formula  space group  experimental value  functional  remark  result
hexagonal Al$_{5}$C$_{3}$N(0001)/cubic InP(110) interface  -  -  r2SCAN+rVV10  -  work of separation 0.506 J/m²; shortest distance across 2.50 Å; interface dipole -0.592 eV
P63/mmc Zr(0001) on P63/mmc Al5C3N(0001)  -  -  r2SCAN+rVV10  this method failed a lab check: work of separation  work of separation 2.87 J/m²
Pm-3m KZnF3(100) on F-43m GaSb(100)  -  -  r2SCAN+rVV10 with HSE06 band edges  -  valence offset (film less substrate) -4.28 eV; conduction offset (film less substrate) 1.48 eV
In$_{0.8125}$Al$_{0.125}$Ga$_{0.0625}$As$_{0.1875}$Sb$_{0.8125}$/In$_{0.625}$Al$_{0.1875}$Ga$_{0.1875}$Sb heterostructure, (001) orientation, at the in-plane lattice constant of In$_{0.625}$Al$_{0.375}$Sb  -  -  HSE06 + SOC  -  electron barrier from the first layer into the second 0.238 eV; hole barrier from the first layer into the second -0.0240 eV; calculated first layer's gap 0.202 eV; calculated second layer's gap 0.416 eV
hexagonal Ti$_{2}$InN(0001)/hexagonal Ru(0001) interface  -  -  r2SCAN+rVV10  -  work of separation 5.75 J/m²; shortest distance across 2.45 Å; contact potential -0.224 eV
rhombohedral Sr$_{3}$(AsO$_{4}$)$_{2}$  R-3m, #166  -  DFT-HSE06  -  calculated least direct gap 6.21 eV
Cu2Mg3(AsO4)3  C2/c  -  r2SCAN+rVV10  the magnetic order is undecided  magnetic moment 0.00 μB/atom
monoclinic ZrMo$_{2}$O$_{8}$(001)/tetragonal BaTiO$_{3}$(110) interface  -  -  r2SCAN+rVV10  -  work of separation 1.23 J/m²; shortest distance across 1.85 Å; interface dipole 0.918 eV
Fm-3m Ag(110) on Pnma BaCu2S2(100), fit 3  -  -  r2SCAN+rVV10  this method failed a lab check: work of separation  work of separation 1.71 J/m²
W(100) [Pm-3n]/cubic TiRe(100) interface  -  -  r2SCAN+rVV10  -  work of separation 6.42 J/m²; shortest distance across 2.55 Å; contact potential 0.529 eV
Ga$_{0.9375}$In$_{0.0625}$P/GaAs$_{0.1875}$P$_{0.625}$Sb$_{0.1875}$ heterostructure, (001) orientation, at the in-plane lattice constant of AlAs$_{0.4375}$P$_{0.5625}$  -  -  HSE06 + SOC  -  electron barrier from the first layer into the second 0.108 eV; hole barrier from the first layer into the second -0.450 eV; calculated first layer's gap 1.96 eV; calculated second layer's gap 1.62 eV
Nb on Si(111)  -  -  DFT-r2SCAN  -  interface energy -0.259 J/m²
Ta4AlC3  P63/mmc  bulk modulus = 260 GPa  DFT-r2SCAN  -  bulk modulus 248 GPa
orthorhombic Na$_{2}$S$_{5}$(011)/monoclinic InTaO$_{4}$(110) interface  -  -  r2SCAN+rVV10  -  work of separation 0.453 J/m²; shortest distance across 2.33 Å; interface dipole -0.812 eV
monoclinic ordered Ba$_{3}$Sb$_{0.5}$P$_{1.5}$  P2$_{1}$/m, #11  -  DFT-r2SCAN  -  calculated band gap 0.86 eV
cubic Au(100)/cubic NdSb(100) interface  -  -  r2SCAN+rVV10  -  work of separation 1.82 J/m²; shortest distance across 2.82 Å; contact potential 1.16 eV
triclinic Nb$_{2}$Se$_{9}$(001)/tetragonal Ba$_{3}$TiS$_{5}$(001)  -  -  r2SCAN+rVV10 with HSE06 band edges  -  valence offset (film less substrate) -0.379 eV; conduction offset (film less substrate) -1.09 eV
cubic HoMg(110)/tetragonal AgInTe$_{2}$(110) interface  -  -  r2SCAN+rVV10  -  shortest distance across 2.79 Å; interface dipole -0.568 eV
orthorhombic TiSi(110)/cubic GeTe(110) interface  -  -  r2SCAN+rVV10  this method failed a lab check: work of separation  work of separation 1.37 J/m²
TiNi4P2  P42/mnm  -  DFT-r2SCAN  -  bulk modulus 208 GPa
cubic Al(111)/orthorhombic Nb$_{2}$B$_{3}$(010) interface, fit 2  -  -  r2SCAN+rVV10  -  work of separation 3.49 J/m²; shortest distance across 2.51 Å; contact potential -0.0542 eV
cubic Cu$_{3}$TaS$_{4}$(110)/cubic MgAl$_{2}$O$_{4}$(110)  -  -  r2SCAN+rVV10 with HSE06 band edges  -  valence offset (film less substrate) 3.49 eV; conduction offset (film less substrate) -0.928 eV
amorphous Ta0.8Hf0.2O2.4 on 4H-SiC  -  -  dielectric-dependent PBE0  a learned potential made the glass  calculated insulator gap 5.76 eV
GeI$_{2}$/MgAl$_{2}$S$_{4}$ bilayer  -  -  r2SCAN+rVV10 with HSE06 band edges  -  electron barrier from the lower sheet into the upper -0.658 eV